Computed values

We ran ωB97M-V//ωB97X-D3(BJ) on loss of NH2⁺ from gaseous WF4(NH2)⁺ to leave neutral WF4 (remark: not checked against measurements) and found that its ΔE_diss(0 K) is 6.07 eV.